Simulation summary

At the optB86b-vdW level, a sheet of 2H-WTe2 in P63/mmc (2 layers) shows a theoretical bandgap energy of 1.0 eV. Experimentally, WTe2 (1T', 6-layer polytype) has a band gap of 0.06 eV (quantum spin Hall monolayer on bilayer graphene/6H-SiC, ARPES). At the HSE03 level, HfSnS2Se2 in Pm shows a theoretical bandgap energy of 0.0 eV.